r²SCAN on r²SCAN+rVV10 geometries run on a-La₂Si₂O₇, reaction Si-O + H2S → Si-SH + H-O of one molecule with one Si-O bond, one representative site, d(Si–O) = 1.66 Å, ∠Si–O–Si = 118°, attacked Si bound to 4 O, leaving O to 2 Si (remark: barely checked against measurements; a learned potential made the glass; other bonds change too; probably about 0.2 eV too low, to judge by coupled cluster on molecules; the search is unsure in glasses with a metal; the highest of 2 saddles; includes the molecule's move from another atom, where it may react more easily; a higher saddle may lie on the way) finished: activation barrier (from the molecule's lowest state beside the bond) = 1.04 eV
r²SCAN+rVV10 run on Sn_3 on fully CH₃-terminated Si(111) (one CH₃ on each top Si atom), energetically preferred 3D or upright adsorption geometry finished: shortest Sn-Sn distance within the cluster = 2.83 Å, shortest distance to a surface H atom = 3.24 Å, net Bader charge on the cluster = 0.04 e, net Hirshfeld spin moment on the cluster = 1.9 μB, adhesion energy against the free cluster frozen in this shape (positive if bound) = 0.33 eV